Simulation summary

r2SCAN gives a Ga atom (bonded to 5 O; 3.33 Å from the defect) at an O vacancy holding two H (charge +2; as one H on metal and a hydroxyl; the missing O was bonded to 1 In, 1 Ga and 1 Zn; nearest metals Zn at 1.9 Å, Ga at 2.0 Å, In at 2.5 Å, Ga at 2.7 Å and Ga at 3.1 Å) in InGaZnO4 in the amorphous phase (remark: not checked against measurements; a learned potential made the glass; without the cell's charged background, about 0.2 eV higher per unit of positive charge; with the core hole its sign may differ) an initial-state ΔBE(Ga 1s) vs. the Ga mean in the defect-free film of -0.07 eV and an initial-state Ga 1s core-level shift (CLS) from the same atom's binding energy in the pristine structure of 0.02 eV. r2SCAN+rVV10 predicts that H2 adsorbed on amorphous SiO2 with 4.1 OH per nm², carrying the product of O-H* + Mo(NtBu)2(NMe2)2 → O-Mo(NtBu)2(NMe2)* + HNMe2 (1.45 nm² cell) (remark: not checked against measurements; one patch of a glass that a learned potential made; the slab has a lower form) has a molecular ΔE_ads (negative for binding) of -0.06 eV. DD-r2SCAN predicts that tantalum at an interstitial site (Ta_i) in diamond cubic Si in #227 (μ_tot(q = +2) = 3 μB, μ_tot(q = +1) = 2 μB) (remark: the spin is unsure; such values missed their lab check) has an E_rel (q = +2, from the q = +1 geometry) of 0.08 eV, a Huang–Rhys factor on the q = +2 potential energy surface, starting from the q = +1 structure of 2.7, a ħΩ (charge +2, +2/+1 configuration coordinate) of 28 meV, an E_rel (q = +1, from the q = +2 geometry) of 0.08 eV, a Huang–Rhys factor on the q = +1 potential energy surface, starting from the q = +2 structure of 2.6 and a ħΩ (charge +1, +2/+1 configuration coordinate) of 29 meV. r2SCAN+rVV10 gives the etch step (*N)SiF3 + H(g) → *NH + SiF3(g) (H• breaking the last Si-N back bond, from the N side; once the site has reacted with 2 HF) on F/NH-terminated a-Si3N4 (4.3 F/nm², 4.3 NH/nm²) (at a site with one Si that starts bonded to F at 1.57, F at 1.58, F at 1.58 and N at 1.67 Å, whose 1.67 Å bond breaks, 1.16 nm² cell) (remark: this method missed its lab check on barriers; a lower path may exist; its edge-sharing tetrahedra may be unusually reactive; one patch of a glass that a learned potential made; one site of one small amorphous model; semilocal DFT tends to lower or remove radicals' barriers; the surface is metastable, as it has a lower form) a ΔE‡ relative to the adsorbed reactants of 1.21 eV, a TS energy relative to isolated reactants of 1.11 eV, a reverse barrier height measured from the adsorbed product state of 1.35 eV and an overall activation energy (maximum energy rise from any state to any later state, desorption included) of 1.21 eV. HSE06 gives a substitutional oxygen dopant (O_C) in cubic diamond (C) (charge -1, spin 1/2, about Cs symmetry, nucleus: C with 4 C at 1.53 to 1.55 Å, 2.32 Å from the atom with the most spin, mean of 2 alike) a smallest-magnitude principal component of the carbon-13 HFC tensor of 36.2 MHz, an intermediate-magnitude principal value of the ¹³C hyperfine tensor of 36.6 MHz, a ¹³C hyperfine principal value A_zz (largest in magnitude) of 47.3 MHz and a part of the ¹³C hyperfine constant a_iso due to core-electron spin polarization of -2.89 MHz. transition-state theory on r2SCAN+rVV10 predicts that the reaction [C4H10O3P]* + Ru(PhEt)(Et-chd) → [C4H10O3P]Ru(PhEt)* + Et-chd (Ru(PhEt)(Et-chd) = (1-ethyl-1,4-cyclohexadiene)(ethylbenzene)ruthenium) at a full inhibitor layer of butylphosphonic acid (bound by BuPO3H2 → PC4H10O3* + ½ H2; 5.6 per nm²) on bare TiN(100) (1.78 nm² cell, gas at 10 Pa) (remark: not checked against measurements; from a constrained structure, not a true saddle; its electronic state is in doubt; with estimated vibrations) has an Arrhenius activation energy of the surface reaction starting from the adsorbed state at 250 °C of 8.89 eV, a log10 of the pre-exponential factor for the reaction from the adsorbed state in s⁻¹ at 250 °C of 13.9 and a log10 of the first-order rate constant for reaction of the adsorbed species, in s⁻¹, at 250 °C of -71.7. transition-state theory on HSE06-D3(BJ)//r2SCAN+rVV10 predicts that the reaction Hf(NMe2)4 → HfC8H24N4(H)* (in which the surface's O-H bond parts, with what it took from the surface in brackets; Hf(NMe2)4 = tetrakis(dimethylamido)hafnium) at a full inhibitor layer of pivalic acid (bound by tBuCOOH + OH* → C5H9O2* + H2O; 3.3 per nm²), less one molecule per cell, on a-HfO2 with a surface OH coverage of 6.7 per nm² (at a gas pressure of 10 Pa, in a 1.19 nm² simulation cell) (remark: not checked against measurements; a product has no bond to the surface, and might desorb; an unconfirmed saddle; one patch of a glass that a learned potential made; the product can fall back, so it assumes a further step that takes 1 s; with estimated vibrations) has a log10 of the site-normalised net rate (s⁻¹) at 150 °C, parallel reactions not considered of -14.8, a log10 of the site-normalised net rate (s⁻¹) at 250 °C, parallel reactions not considered of -16.0 and a log10 of the site-normalised net rate (s⁻¹) at 350 °C, parallel reactions not considered of -16.8. optB88-vdW//rev-vdW-DF2 predicts that MoCl adsorbed on Mo(321) with an Si precoverage of 16.2 nm⁻² (supercell area of 1.11 nm²) (remark: the same calculation in rev-vdW-DF2 missed its lab check on clean surfaces) has a formation energy referenced to solid Mo and gas-phase HCl and H2 of -1.33 eV.